According to rev-vdW-DF2, the reaction (CH3)2NNH2* → N(CH3)2* + NH2* on Ru(0001) precovered with 1.3 dmpd per nm² (1.59 nm² cell, dmpd: 2,4-dimethylpentadienyl) (remark: this method missed its lab check on clean surfaces' barriers) has an activation energy from the adsorbed reactant of 0.44 eV.
According to RPBE//rev-vdW-DF2, MoO2I2(ads) → MoO2I(ads) + I(ads) on Mo(110) at a H precoverage of 10.7 nm⁻² (1.12 nm² surface supercell) (remark: it may split as it lands) has an activation energy from the adsorbed reactant of 0.06 eV.
According to optB88-vdW//rev-vdW-DF2, the acetylacetonate complex Rh(acac)(CO)2* splitting into Rh(acac)(CO)* and CO* on Rh(211) precovered to 11.2 H per nm² (1.78 nm² cell, acac: acetylacetonate) (remark: the same calculation in rev-vdW-DF2 missed its lab check on clean surfaces' barriers) has an activation energy from the adsorbed reactant of 0.12 eV, a transition-state energy relative to the gas-phase reactant of -2.74 eV and a difference in gas-referenced transition-state energy between the covered and clean surfaces (covered − clean) of 1.23 eV.
According to r2SCAN+rVV10//rev-vdW-DF2, CHC(O)O(a) → CC(O)O(a) + H(a) on the Ir(100) facet (remark: the same calculation in rev-vdW-DF2 missed its lab check) has an activation energy from the adsorbed reactant of 1.03 eV.